r2SCAN meta-GGA predicts that an In atom (bonded to 6 O; 2.94 Å from the defect) at interstitial H (charge -1; as a hydroxyl; nearest metals In at 2.7 Å, In at 2.9 Å, Ga at 3.1 Å, Ga at 3.2 Å and In at 3.2 Å) in amorphous In-Ga-Zn oxide (In:Ga:Zn = 1:2:1) (remark: such values missed their lab check, which had only other elements; a learned potential made the glass; metals trap two of the electrons, and in HSE06 such forms are almost never as stable as charge +1; includes a lasting rearrangement of the glass) has an indium-115 quadrupolar coupling C_Q of -164 MHz and an electric field gradient asymmetry parameter of 0.28. ωB97X-D3(BJ) predicts that the gas-phase oxidative addition Rh(Me-amd)(CO)2 + HBr → RhH(Me-amd)Br(CO)2 (Me-amd: N,N'-dimethylacetamidinate) (remark: the path may end in a higher isomer of the product) has a partial charge on the product's rhodium atom (Hirshfeld scheme) of 0.37 e. ωB97X-D3(BJ) gives the gas-phase abstraction Rh(EtCp)(cod) + CH3 → Rh(cyclo[CH2CH2CHCHCH2CHCHCH])(EtCp) + CH4 (cod: 1,5-cyclooctadiene) an entropy of activation at 298 K with respect to the free reactants (doublet channel, 1 bar standard state) of -135.4 J/(mol K) and a ΔZPVE from the separated reactants to the doublet TS of -3.5 kJ/mol. B2GP-PLYP-D3(BJ)//ωB97X-D3(BJ) gives the gas-phase ion-pair formation e⁻ + Zr(OMe)3(OSiMe3) → Zr(OMe)2(OSiMe3)⁺ (rearranged) + OCH3⁻ + e⁻ (remark: not checked against measurements) a thermodynamic threshold energy at 0 K of 9.04 eV. r2SCAN meta-GGA predicts that a silicon dangling bond back-bonded to three oxygen atoms near the interface of SiO₂ with Si₀.₅Ge₀.₅(001) coherently strained to Si (3.6 Å into the amorphous SiO2 from interface 2, total charge 0, reaction: Si-H + HF → Si-F + H2) (remark: one path at one site in one model; not checked against measurements) has a barrier height for the reverse reaction of 2.63 eV. r2SCAN+rVV10 on rescaled r2SCAN geometries gives the point defect Pᵢ in Ti₂AlC [P6₃/mmc, No. 194] (at 1 bar P2, assuming no compound formation) (remark: not checked against measurements; beyond the dilute limit, so only a formal value) a common logarithm of the equilibrium P-to-host atom ratio in solid solution at 100 °C of 17.1, a common logarithm of the equilibrium P-to-host atom ratio in solid solution at 400 °C of 7.3 and a common logarithm of the equilibrium P-to-host atom ratio in solid solution at 800 °C of 2.9. B3LYP-D4/C-PCM with 12 explicit outer waters gives the neutral complex [TiF₂(OH)(H₂O)₃] in water (S = 1/2 state in an octahedral environment) an average titanium–fluorine bond length of 1.924 Å, an average Ti–OH bond length of 1.956 Å, a mean Ti–O(aqua) distance of 2.222 Å, a nHB donated to outer-shell waters of 6 and a no. of H-bonds accepted from outer H₂O of 6. HSE06-D3//r2SCAN+rVV10 predicts that SiMe3Cl adsorbed on AlN(0001), with three F for every four top Al atoms (non-dissociative adsorption, θ = 1.00 nm⁻²) (remark: not checked against measurements; the slab has an unscreened polarization field; at best metastable, as a reacted form is lower in r2SCAN+rVV10; a bond of the surface opens) has an adsorption energy, defined as E(adsorbate/surface) − E(surface) − E(free adsorbate) of -2.05 eV.